Computed values

DFT-PBEsol predicts that Mg5ZnS2Te4 (space group P3m1) has a calculated electronic band gap of 1.6 eV. PET-MAD-S 1.6 (machine-learned potential) predicts that Pt3Al (space group Pm-3m) has an atomic volume of 15 A^3/atom. optB86b-vdW predicts that Zr2InS4 (zirconium indium sulfide) (space group P2/m) has a ΔE_f of -1.5 eV/atom. DFT (r2SCAN) gives Mg2NiAu (space group Fm-3m) a ΔE_f of -0.3 eV/atom. DFT-PBEsol gives L21 NbFe2Al ((110) in-plane biaxial strain of +1%) a frequency of the lowest Γ-point optical mode (negative values denote imaginary frequencies) of 226.7 cm⁻¹. DFT-PBEsol predicts that intermetallic IrCuAl2 (space group Cmme) has a ΔE_f of -0.7 eV/atom. PET-MAD-S 1.6 (machine-learned potential) predicts that Ag4Cl3Br (space group Pm-3m) has a ΔE_f of -0.6 eV/atom. DFT-PBEsol predicts that Cs2HfCl4Br2 (space group C2/m) ((100) in-plane biaxial strain of +1%) has a frequency of the lowest Γ-point optical mode (negative values denote imaginary frequencies) of 31.92 cm⁻¹, an average high-frequency dielectric constant of 3.208 and a static refractive index n(0) averaged over directions of 1.791.